1. HgSb₂ (P3̄m1, no. 164): r²SCAN+rVV10 ratio of the second-greatest to the greatest of the three principal plasma energies 0.89, share of sunlight that a flat surface absorbs 28 %, transmittance of daylight through a film 10 nm thick 12 %, plasmonic quality −ε1/ε2 at 532 nm 0.95, reflectance at 532 nm 75 %, contrast of the reflectance between polarisations at 532 nm 3 points
2. AlTa₃N₄ (Pm3̄m, no. 221): DFT-r2SCAN ratio of the second-greatest to the greatest of the three principal plasma energies 1, share of sunlight that a flat surface absorbs 10 %, transmittance of daylight through a film 10 nm thick 37 %, plasmonic quality −ε1/ε2 at 800 nm 3.88, reflectance at 800 nm 93 %, contrast of the reflectance between polarisations at 800 nm 0 points
3. Sc₃S₄ (R3m, no. 160): DFT-r2SCAN ratio of the second-greatest to the greatest of the three principal plasma energies 1, share of sunlight that a flat surface absorbs 71 %, plasmonic quality −ε1/ε2 at 1550 nm 0.00, reflectance at 1550 nm 56 %, contrast of the reflectance between polarisations at 1550 nm 24 points
4. In₈Te (I4/mmm, no. 139): DFT-r2SCAN ratio of the second-greatest to the greatest of the three principal plasma energies 0.92, share of sunlight that a flat surface absorbs 16 %, transmittance of daylight through a film 200 nm thick 0.00 %, plasmonic quality −ε1/ε2 at 555 nm 1.78, reflectance at 555 nm 83 %, contrast of the reflectance between polarisations at 555 nm 1 points
5. Th₂OsBr₂ (R3̄m, no. 166): DFT-r2SCAN ratio of the second-greatest to the greatest of the three principal plasma energies 1, share of sunlight that a flat surface absorbs 64 %, transmittance of daylight through a film 10 nm thick 47 %, plasmonic quality −ε1/ε2 at 633 nm 0.00, reflectance at 633 nm 29 %, contrast of the reflectance between polarisations at 633 nm 7 points
6. Sc₄Sb₃Te (Cmmm, no. 65): r²SCAN+rVV10 ratio of the second-greatest to the greatest of the three principal plasma energies 0.99, share of sunlight that a flat surface absorbs 59 %, transmittance of daylight through a film 10 nm thick 32 %, plasmonic quality −ε1/ε2 at 633 nm 0.00, reflectance at 633 nm 39 %, contrast of the reflectance between polarisations at 633 nm 2 points
7. Fe5Al4 (I4/mmm): DFT-r2SCAN ratio of the second-greatest to the greatest of the three principal plasma energies 0.87, share of sunlight that a flat surface absorbs 39 %, transmittance of daylight through a film 10 nm thick 26 %, plasmonic quality −ε1/ε2 at 633 nm 0.14, reflectance at 633 nm 53 %, contrast of the reflectance between polarisations at 633 nm 5 points
8. Ta4Tc (I4/m): DFT-r2SCAN ratio of the second-greatest to the greatest of the three principal plasma energies 0.76, share of sunlight that a flat surface absorbs 38 %, transmittance of daylight through a film 200 nm thick 0.00 %, plasmonic quality −ε1/ε2 at 555 nm 0.00, reflectance at 555 nm 53 %, contrast of the reflectance between polarisations at 555 nm 2 points
9. SrLaZn10 (Pmmm): DFT-r2SCAN ratio of the second-greatest to the greatest of the three principal plasma energies 0.78, share of sunlight that a flat surface absorbs 35 %, transmittance of daylight through a film 200 nm thick 0.00 %, plasmonic quality −ε1/ε2 at 555 nm 0.27, reflectance at 555 nm 64 %, contrast of the reflectance between polarisations at 555 nm 2 points
10. Ti₂NbGe₂ (P4/mbm, no. 127): DFT-r2SCAN ratio of the second-greatest to the greatest of the three principal plasma energies 0.85, share of sunlight that a flat surface absorbs 46 %, transmittance of daylight through a film 10 nm thick 24 %, plasmonic quality −ε1/ε2 at 633 nm 0.00, reflectance at 633 nm 50 %, contrast of the reflectance between polarisations at 633 nm 1 points
11. Tb₆Ni₂Hg (Immm, no. 71): DFT-r2SCAN ratio of the second-greatest to the greatest of the three principal plasma energies 0.99, share of sunlight that a flat surface absorbs 41 %, transmittance of daylight through a film 10 nm thick 29 %, plasmonic quality −ε1/ε2 at 250 nm 0.408, reflectance at 250 nm 45 %, contrast of the reflectance between polarisations at 250 nm 4 points
12. HoRh₆Ge₄ (P6̄m2, no. 187): DFT-r2SCAN ratio of the second-greatest to the greatest of the three principal plasma energies 0.85, share of sunlight that a flat surface absorbs 45 %, transmittance of daylight through a film 10 nm thick 24 %, plasmonic quality −ε1/ε2 at 633 nm 0.00, reflectance at 633 nm 55 %, contrast of the reflectance between polarisations at 633 nm 2 points